Computed values

We ran LAK on r²SCAN geometries on an O atom (bonded to 1 In, 1 Ga and 1 Zn; to 2 In, 1 Ga and 1 Zn without the defect; 3.00 Å from the defect) at an O vacancy (charge +2; the missing O was bonded to 3 In and 1 Ga; nearest metals In at 2.2 Å, Ga at 2.2 Å, In at 2.4 Å, In at 2.9 Å and Zn at 3.5 Å) in amorphous form of InGaZnO₄ (remark: such values missed their lab check; a learned potential made the glass) and found that its C_Q(¹⁷O) is 4.71 MHz.
We ran r²SCAN on an O atom (bonded to 1 In, 1 Ga and 2 Zn at 1.89 to 2.32 Å) in non-crystalline In–Ga–Zn oxide with [In]:[Ga]:[Zn] = 1:1:2 (undefected host, quenched structure no. 4) (remark: such values missed their lab check; a learned potential made the glass) and found that its C_Q(¹⁷O) is 2.79 MHz and its EFG asymmetry parameter η is 0.64.
We ran r²SCAN on an O atom (bonded to 3 Ga; 2.78 Å from the defect) at an O vacancy holding one H (charge -1; as H on metal; the missing O was bonded to 3 Ga; nearest metals Ga at 1.6 Å, Ga at 1.8 Å, Ga at 2.1 Å, Ga at 3.4 Å and Ga at 3.6 Å) in amorphous In-Ga-Zn oxide (In:Ga:Zn = 1:3:2) (remark: such values missed their lab check; a learned potential made the glass; metals trap two of the electrons, and in HSE06 such forms are almost never as stable as charge +1) and found that its C_Q(¹⁷O) is 4.63 MHz and its EFG asymmetry parameter η is 0.13.
When an O atom (bonded to 2 In, 1 Ga and 1 Zn; 2.82 Å from the defect) at an O vacancy holding one H (charge -1; as H on metal; the missing O was bonded to 1 In, 1 Ga and 2 Zn; nearest metals In at 1.4 Å, In at 2.1 Å, In at 2.1 Å, Zn at 3.0 Å and Ga at 3.4 Å) in non-crystalline In–Ga–Zn oxide with [In]:[Ga]:[Zn] = 4:2:3 is calculated with LAK on r²SCAN geometries (remark: such values missed their lab check; a learned potential made the glass; metals trap two of the electrons, and in HSE06 such forms are almost never as stable as charge +1), the C_Q(¹⁷O) is -2.22 MHz.
We ran r²SCAN on an O atom (bonded to 1 In and 2 Ga at 1.83 to 2.25 Å) in non-crystalline In–Ga–Zn oxide with [In]:[Ga]:[Zn] = 1:4:1 (undefected host, quenched structure no. 1) (remark: such values missed their lab check; a learned potential made the glass) and found that its C_Q(¹⁷O) is 5.26 MHz and its EFG asymmetry parameter η is 0.81.
When an O atom (bonded to 1 In and 2 Ga; 3.37 Å from the defect) at interstitial H (charge +1; as a hydroxyl; nearest metals In at 2.6 Å, In at 2.8 Å, In at 2.9 Å, In at 3.0 Å and Ga at 3.1 Å) in non-crystalline In–Ga–Zn oxide with [In]:[Ga]:[Zn] = 2:2:1 is calculated with LAK on r²SCAN geometries (remark: such values missed their lab check; a learned potential made the glass), the C_Q(¹⁷O) is 4.79 MHz.
When an O atom (bonded to 3 Ga; 2.44 Å from the defect) at an O vacancy holding two H (charge +2; as one H on metal and a hydroxyl; the missing O was bonded to 3 Ga; nearest metals Ga at 2.0 Å, Ga at 2.2 Å, Ga at 2.6 Å, Ga at 3.2 Å and Ga at 3.4 Å) in amorphous indium-gallium oxide (1:5 In:Ga) is calculated with r²SCAN (remark: such values missed their lab check; a learned potential made the glass), the C_Q(¹⁷O) is 6.90 MHz and the EFG asymmetry parameter η is 0.16.
When an O atom (bonded to 3 In and 1 Ga; 2.69 Å from the defect) at an O vacancy holding two H (charge 0; as two H on metals; the missing O was bonded to 2 In, 1 Ga and 1 Zn; nearest metals Ga at 2.2 Å, Zn at 2.2 Å, In at 2.2 Å, In at 2.3 Å and In at 3.6 Å) in non-crystalline In–Ga–Zn oxide with [In]:[Ga]:[Zn] = 10:1:1 is calculated with LAK on r²SCAN geometries (remark: such values missed their lab check; a learned potential made the glass), the C_Q(¹⁷O) is 2.61 MHz.
When an O atom (bonded to 4 In; 2.90 Å from the defect) at interstitial H (charge +1; as a hydroxyl; nearest metals Zn at 2.5 Å, Zn at 2.6 Å, In at 2.7 Å, In at 3.0 Å and Zn at 3.3 Å) in non-crystalline In–Ga–Zn oxide with [In]:[Ga]:[Zn] = 5:1:6 is calculated with LAK on r²SCAN geometries (remark: such values missed their lab check; a learned potential made the glass), the C_Q(¹⁷O) is -2.24 MHz.
When an O atom (bonded to 2 In and 1 Ga at 1.81 to 2.15 Å) in non-crystalline In–Ga–Zn oxide with [In]:[Ga]:[Zn] = 3:2:1 (undefected host, quenched structure no. 2) is calculated with HSE06 on r²SCAN geometries (remark: such values missed their lab check; a learned potential made the glass), the C_Q(¹⁷O) is 4.39 MHz.
When an O atom (bonded to 3 Ga; 3.81 Å from the defect) at an O vacancy holding one H (charge -1; as H on metal; the missing O was bonded to 3 Ga; nearest metals Ga at 1.5 Å, Ga at 1.7 Å, Ga at 2.2 Å, Ga at 2.9 Å and Ga at 3.4 Å) in amorphous form of Ga₂O₃ is calculated with HSE06 on r²SCAN geometries (remark: such values missed their lab check; a learned potential made the glass; metals trap two of the electrons, and in HSE06 such forms are almost never as stable as charge +1; includes a lasting rearrangement of the glass), the C_Q(¹⁷O) is 4.07 MHz.
When an O atom (bonded to 3 In and 1 Ga; to 3 In without the defect; 2.96 Å from the defect) at an O vacancy holding one H (charge +1; as H on metal; the missing O was bonded to 3 In and 1 Ga; nearest metals In at 2.0 Å, In at 2.2 Å, In at 2.3 Å, Ga at 2.9 Å and In at 3.7 Å) in amorphous indium-gallium oxide (3:1 In:Ga) is calculated with LAK on r²SCAN geometries (remark: such values missed their lab check; a learned potential made the glass), the C_Q(¹⁷O) is -1.21 MHz.
When an O atom (bonded to 2 In and 1 Ga; to 3 In and 1 Ga without the defect; 3.66 Å from the defect) at interstitial H (charge -1; as H on metal; nearest metals In at 1.9 Å, In at 2.1 Å, In at 2.9 Å, In at 3.0 Å and Zn at 3.4 Å) in non-crystalline In–Ga–Zn oxide with [In]:[Ga]:[Zn] = 4:1:1 is calculated with LAK on r²SCAN geometries (remark: such values missed their lab check; a learned potential made the glass; usually not the lowest form at this charge; the sign means little, as η is near 1), the C_Q(¹⁷O) is 3.16 MHz.
We ran LAK on r²SCAN geometries on an O atom (bonded to 4 In at 2.10 to 2.21 Å) (the lower in coupling of 2 such) in amorphous form of In₂O₃ (undefected host, quenched structure no. 4) (remark: such values missed their lab check; a learned potential made the glass) and found that its C_Q(¹⁷O) is -1.88 MHz.
We ran HSE06 on r²SCAN geometries on an O atom (bonded to 2 Ga and 1 Zn at 1.87 to 1.99 Å) in amorphous gallium-zinc oxide (1:1 Ga:Zn) (undefected host, quenched structure no. 1) (remark: such values missed their lab check; a learned potential made the glass) and found that its C_Q(¹⁷O) is -5.13 MHz.
We ran r²SCAN on an O atom (bonded to 1 In and 3 Zn; 3.45 Å from the defect) at interstitial H (charge +1; as a hydroxyl; nearest metals Zn at 2.5 Å, Zn at 2.5 Å, Zn at 2.6 Å, Zn at 2.6 Å and Zn at 2.6 Å) in amorphous indium-zinc oxide (1:3 In:Zn) (remark: such values missed their lab check; a learned potential made the glass; includes a lasting rearrangement of the glass) and found that its C_Q(¹⁷O) is 1.78 MHz and its EFG asymmetry parameter η is 0.51.
When an O atom (bonded to 1 In, 1 Ga and 1 Zn; 3.15 Å from the defect) at an O vacancy holding two H (charge +2; as one H on metal and a hydroxyl; the missing O was bonded to 2 In and 2 Zn; nearest metals In at 2.0 Å, Zn at 2.2 Å, In at 2.4 Å, Zn at 2.7 Å and Zn at 3.1 Å) in non-crystalline In–Ga–Zn oxide with [In]:[Ga]:[Zn] = 3:1:1 is calculated with r²SCAN (remark: such values missed their lab check; a learned potential made the glass), the C_Q(¹⁷O) is 4.07 MHz and the EFG asymmetry parameter η is 0.60.
We ran HSE06 on r²SCAN geometries on an O atom (bonded to 2 In and 2 Zn; 3.63 Å from the defect) at an O vacancy (charge 0; the missing O was bonded to 2 In and 2 Zn; nearest metals In at 1.3 Å, In at 1.8 Å, Zn at 2.3 Å, Zn at 2.7 Å and Ga at 3.5 Å) in non-crystalline In–Ga–Zn oxide with [In]:[Ga]:[Zn] = 2:1:1 (remark: such values missed their lab check; a learned potential made the glass; includes a lasting rearrangement of the glass) and found that its C_Q(¹⁷O) is -1.91 MHz.
We ran HSE06 on r²SCAN geometries on an O atom (bonded to 3 In and 1 Ga; 3.76 Å from the defect) at an O vacancy (charge 0; the missing O was bonded to 4 In; nearest metals In at 1.9 Å, In at 2.1 Å, In at 2.2 Å, In at 2.6 Å and In at 3.6 Å) in amorphous indium-gallium oxide (2:1 In:Ga) (remark: such values missed their lab check; a learned potential made the glass; it may ionize in a larger cell) and found that its C_Q(¹⁷O) is -2.17 MHz.
We ran r²SCAN on an O atom (bonded to 1 Ga and 2 Zn; 3.27 Å from the defect) at an O vacancy (charge +2; the missing O was bonded to 2 Ga and 2 Zn; nearest metals Ga at 2.1 Å, Zn at 2.4 Å, Zn at 2.8 Å, Ga at 3.0 Å and Zn at 3.4 Å) in amorphous gallium-zinc oxide (1:2 Ga:Zn) (remark: such values missed their lab check; a learned potential made the glass; includes a lasting rearrangement of the glass) and found that its C_Q(¹⁷O) is 5.28 MHz and its EFG asymmetry parameter η is 0.76.
When an O atom (bonded to 2 In and 1 Ga; 2.37 Å from the defect) at interstitial H (charge -1; as a hydroxyl; nearest metals In at 2.4 Å, Ga at 2.5 Å, In at 2.5 Å, In at 2.7 Å and Ga at 3.0 Å) in amorphous indium-gallium oxide (1:1 In:Ga) is calculated with HSE06 on r²SCAN geometries (remark: such values missed their lab check; a learned potential made the glass; metals trap two of the electrons, and in HSE06 such forms are almost never as stable as charge +1; includes a lasting rearrangement of the glass), the C_Q(¹⁷O) is 5.82 MHz.
We ran LAK on r²SCAN geometries on an O atom (bonded to 1 Ga and 2 Zn; 3.00 Å from the defect) at interstitial H (charge +1; as a hydroxyl; nearest metals Ga at 2.4 Å, Zn at 2.4 Å, Ga at 2.6 Å, In at 2.9 Å and Ga at 3.1 Å) in amorphous In-Ga-Zn oxide (In:Ga:Zn = 1:3:6) (remark: such values missed their lab check; a learned potential made the glass) and found that its C_Q(¹⁷O) is 4.74 MHz.
When an O atom (bonded to 2 In, 1 Ga and 1 Zn; 3.22 Å from the defect) at an O vacancy (charge +2; the missing O was bonded to 2 In, 1 Ga and 1 Zn; nearest metals In at 2.3 Å, In at 2.3 Å, Zn at 2.5 Å, Ga at 2.9 Å and In at 3.3 Å) in non-crystalline In–Ga–Zn oxide with [In]:[Ga]:[Zn] = 5:1:3 is calculated with r²SCAN (remark: such values missed their lab check; a learned potential made the glass; the structure isn't a minimum in HSE06; includes a lasting rearrangement of the glass), the C_Q(¹⁷O) is 2.70 MHz and the EFG asymmetry parameter η is 0.68.